First-principles data

Compound & Symmetry & Method & Compression modulus [GPa] \\
\hline
YPd$_{6}$In & No. 123 & r2SCAN & 147 \\